Calculated properties

Ni6InPdSn3Sb (Pmm2) | DFT-HSE06 | ΔHf: -0.24 eV atom⁻¹
Sn4S4Se3Te (Pm) | DFT-r2SCAN | electronic DOS in a window of about ±0.4 eV centered on the Fermi energy: 0.082 states/eV per atom
Al2As2InSb (P3m1, No. 156), As-site Se (Se_As) (site 3 of 4), 1-in-12 replacement | BEEF-vdW (remark: doubtful: it includes the strain energy of another functional's geometry) | substitution energy: 0.34 eV
Pd2AuTe6 (P-31m) | DFT-HSE06 | electronic DOS in a window of about ±0.2 eV centered on the Fermi energy: 0.455 states/eV per atom
Rh4Sc (I4/m, No. 87) | DFT (LDA) | electronic DOS in a window of about ±0.2 eV centered on the Fermi energy: 1.052 states/eV per atom
La2MgY (P4mm, No. 99), neutral vacant La site (Va_La) (next to 8 La and 4 Mg), 32-site supercell, all Δμ = 0 relative to the elemental phases | SevenNet-0 (machine-learned potential) | formation enthalpy: 0.75 eV
HfIrWZr (F-43m, No. 216) | DFT-PBEsol | V/N: 17.4 Å³ per atom
GeMn2 (I4/mmm, No. 139), (001) facet, 6.1 Å slab | v2-sregTM | calculated energy band gap: 0.00 eV
fluorite-type NiSi2, Ni-site Mo (Mo_Ni), 1-in-16 replacement | DFT-r2SCAN | lattice parameter a: 5.408 Å | average bond length at the dopant site (8 nearest neighbors): 2.435 Å | ΔV_atom/V_atom: 1.601 %
Ca3Cu3Ga6Sn2Si (C2) | DFT-r2SCAN | crystal density: 5.628 g/cm^3 | mean nearest-neighbour distance: 2.639 Å | lattice parameter a: 5.960 Å | b: 10.92 Å | cell parameter along the c axis: 9.467 Å | conventional unit-cell parameter β: 107.7 degrees
In4IrRh2, (10-11)-oriented slab, about 8 Å thick, orientation given in the ordered crystal's axes, with gallium in place of the outermost indium | DFT-PBEsol | mean nearest-neighbour distance: 2.537 Å | distance between the outermost atomic planes: 6.060 Å | distance from a substituted site to the nearest host atom in the film: 2.418 Å
KO2Pr (R-3m, No. 166), (11-20) facet, 3.6 Å slab | DFT-PBEsol | calculated energy band gap: 0.00 eV